PBEsol on HSE06 geometries run on monoclinic hafnia in P2_1/c, Ca incorporated on the Hf sublattice adjacent to N incorporated on the O sublattice, charge +2, spin 1/2, on the O site with 3 Hf at a mean 2.08 Å, about C1 symmetry, nucleus: Hf with 6 O at 2.01 to 2.24 Å, 3.14 Å from the atom with the most spin finished: local spin population from Voronoi analysis = 0.012 electrons
hybrid DFT (HSE06) run on 3C-silicon carbide, Mo incorporated on the Si sublattice, 3C polytype, charge +1, spin 1/2, about D2d symmetry, nucleus: Si with 4 C at 1.87 to 1.90 Å, 3.13 Å from the atom with the most spin, mean of 8 alike finished: local spin population from Voronoi analysis = 0.015 electrons, PAW-sphere s spin population of the atom = 0.004 electrons, p-orbital spin population in the atom's PAW sphere = 0.008 electrons, integrated d spin density inside the atomic PAW sphere = 0.001 electrons